Within OFR2, neutral Ti on the Mo site (Ti_Mo) in ZrTi2MoN2 (P2/m) (24-atom cell, from the pure elements) (remark: doubtful: it includes the strain energy of another functional's geometry) is found to have a formation energy of -1.23 eV. The (0 1 0) facet of GaAlTe3 (Cc) (18.9 Å film) was studied in DFT-LDA, where its electron affinity equals 4.56 eV. O-site P (P_O) (site 2 of 3) in Ba2Sc2O5 (Pbam) (1 in 20) was studied in r2SCAN+D3(BJ)-ATM, where its net spin moment of the cell equals 1 μB and its largest spin moment on one atom equals 0.502 μB. The (001) surface of NdP5 (P21/m) (10.4 Å film) was studied in PBEsol+SOC (remark: doubtful: the result may owe much to the strain of another method's geometry), where its work function equals 4.43 eV. Within r2SCAN+SOC, neutral C in an interstitial position (C_i) in Nb5Pd2 (I4/mmm) (35-atom cell, Nb-rich) (remark: doubtful: it includes the strain energy of another functional's geometry) is found to have a formation energy of -0.68 eV. Within DFT (r2SCAN), Ba3In2As3P (Cm) is found to have a mean distance from As to its nearest neighbour of 2.648 Å and a mean distance from P to its nearest neighbour of 2.676 Å. A sheet of VSn2Se6 (P-31m) (1 layer) was studied in rev-vdW-DF2 (remark: doubtful: the cells may differ in a second way, such as a distortion that only some of them made, so their differences needn't come from the stated change), where its density of states within about 0.2 eV of the Fermi level equals 0.541 states/eV per atom. The (1 1 0) facet of Ba5Zn4Ga (P4/mmm) (8.5 Å film) was studied in DFT (r2SCAN), where its work function equals 2.51 eV. Within BEEF-vdW, TaAs (tantalum arsenide) (I4_1md) is found to have a calculated gap between filled and empty levels of 0.000 eV. Within DFT (r2SCAN), RhCo3 (P6_3/mmc) is found to have a net magnetic moment of 1.62 μB per atom. Within HISS, In-site Cd (Cd_In) in antiperovskite La3InO (Pm-3m) (1 in 8) is found to have a density of states within about 0.4 eV of the Fermi level of 0.453 states/eV per atom. The (0 1 0) facet of CsKZnSn (Ama2) (12.3 Å film) was studied in HSE03+SOC (remark: doubtful: it includes the strain energy of another functional's geometry), where its surface energy equals 0.36 J/m².